Computed values

Calculations on originally adsorbate-free Si(100) with buckled dimer rows in p(2×2) order, with 13.5 Cl nm⁻² added by adsorption (periodic surface cell, 1.18 nm² in area) with r²SCAN+rVV10 (remark: a rebuilt layer, which a real surface needn't reach; from a provisional projection) yield a bond-averaged Cl-Si ICOHP for added Cl atoms with Si coordination number 1 of -7.16 eV and an avg. Cl-Si bond order from ICOBI, added Cl on 1 Si of 0.89.
With r²SCAN+rVV10, we obtain for the initially clean, siloxane-terminated α-quartz SiO2(0001) surface after adsorption of 7.0 HCl molecules per nm² (periodic surface cell, 1.44 nm² in area) (remark: a rebuilt layer, which a real surface needn't reach; from a provisional projection) a bond-averaged Cl-Si ICOHP for added Cl atoms with Si coordination number 1 of -7.55 eV and an avg. Cl-Si bond order from ICOBI, added Cl on 1 Si of 0.83.